First-principles data

We ran r2SCAN with HSE06 band edges on Ti(i) in orthorhombic TiY2O5 (remark: further charges may be stable) and found that its (4+/3+) CTL above the VBM is 2.54 eV, its (4+/3+) CTL below the CBM is 2.64 eV, its (3+/2+) CTL above the VBM is 3.22 eV, its (3+/2+) CTL below the CBM is 1.97 eV, its (2+/+) CTL above the VBM is 3.90 eV and its (2+/+) CTL below the CBM is 1.29 eV. We ran r2SCAN+rVV10 with HSE06 band edges on Mn(Hg) in HgBaSe2 [Pmc21] (site 2b at 0.5 0.14 0.51) and found that its (2+/+) CTL above the VBM is 0.07 eV, its (2+/+) CTL below the CBM is 1.49 eV, its (+/0) CTL above the VBM is 0.35 eV and its (+/0) CTL below the CBM is 1.22 eV. When V(Se) in Bi3SbSe6 [P21/m] (site 2e at 0.03 0.25 0.89) is calculated with HSE06 hybrid DFT (remark: further charges may be stable), the (2+/0) CTL above the VBM is 0.92 eV and the (2+/0) CTL below the CBM is 0.23 eV. When interstitial H in Ba2LaNbO6 [C2/m] is calculated with HSE06 hybrid DFT, the (+/−) CTL above the VBM is 3.89 eV and the (+/−) CTL below the CBM is 0.69 eV. When Mg(Ga) in CaGaO4B [Ccc2] is calculated with HSE06 hybrid DFT (remark: further charges may be stable), the (0/−) CTL above the VBM is 1.30 eV and the (0/−) CTL below the CBM is 4.55 eV. We ran r2SCAN with HSE06 band edges on Cl(O) in rh-indium oxide and found that its (+/0) CTL above the VBM is 2.72 eV and its (+/0) CTL below the CBM is 0.02 eV. We ran r2SCAN+rVV10 with HSE06 band edges on N on S's site in BiScS3 [P21/m] (site 2e at 0.52 0.25 0.36) and found that its (+/−) CTL above the VBM is 0.25 eV and its (+/−) CTL below the CBM is 1.57 eV. When S(O) in argutite (germanium dioxide) is calculated with DD-RSH-CAM, the (+/0) CTL above the VBM is 2.32 eV and the (+/0) CTL below the CBM is 2.81 eV. When V(Hf) in m-hafnium oxide is calculated with HSE06 hybrid DFT (remark: further charges may be stable), the (+/0) CTL above the VBM is 0.62 eV, the (+/0) CTL below the CBM is 5.10 eV, the (0/4−) CTL above the VBM is 1.97 eV and the (0/4−) CTL below the CBM is 3.74 eV. When H(i) in BaGe2As2 [P42mc] is calculated with DD-RSH-CAM, the (+/−) CTL above the VBM is 0.51 eV and the (+/−) CTL below the CBM is 0.13 eV. When F(S) in cesium thiocyanate (CsSCN) [Pnma] is calculated with DD-RSH-CAM, the (+/−) CTL above the VBM is 2.75 eV and the (+/−) CTL below the CBM is 4.56 eV. When S on O's site in Li2W2O7 [P-1] (site 2i at 0.08 0.71 0.87) is calculated with HSE06 hybrid DFT (remark: further charges may be stable), the (4+/2+) CTL above the VBM is 1.92 eV, the (4+/2+) CTL below the CBM is 3.19 eV, the (2+/0) CTL above the VBM is 1.93 eV and the (2+/0) CTL below the CBM is 3.18 eV. We ran HSE06 hybrid DFT on a F(O)-V(O) pair in alpha-alumina [R-3c] and found that its (3+/2+) CTL above the VBM is 3.23 eV, its (3+/2+) CTL below the CBM is 4.87 eV, its (2+/+) CTL above the VBM is 3.61 eV, its (2+/+) CTL below the CBM is 4.50 eV, its (+/0) CTL above the VBM is 6.70 eV and its (+/0) CTL below the CBM is 1.41 eV. When La on Ba's site in Ba2CaAl2As4 [C2/m] is calculated with DD-RSH-CAM, the (+/0) CTL above the VBM is 0.89 eV and the (+/0) CTL below the CBM is 0.01 eV. When Cr(Mg) in Mg4Se3S [Pmn21] (site 2a at 0 0.15 0) is calculated with HSE06 hybrid DFT, the (+/0) CTL above the VBM is 0.98 eV, the (+/0) CTL below the CBM is 2.88 eV, the (0/−) CTL above the VBM is 3.05 eV and the (0/−) CTL below the CBM is 0.81 eV. We ran HSE06 hybrid DFT on interstitial O in CaPdP2O7 [Imma] (remark: further charges may be stable) and found that its (0/−) CTL above the VBM is 0.67 eV and its (0/−) CTL below the CBM is 1.71 eV.